Computed values

Y₂CoTiO₆ [P2₁/c]; PBE+U; largest on-site spin moment 2.630 μ_B